LDA predicts that GaCuMg4 (I422) (+1.5% biaxial strain parallel to (100)) has a density of states within about 0.2 eV of the Fermi level of 0.348 states/eV per atom and a mean in-plane stress, positive in tension of 0.891 GPa.

PBEsol gives Ni2Ge2STe3 (R3m) a density of states within about 0.2 eV of the Fermi level of 0.441 states/eV per atom.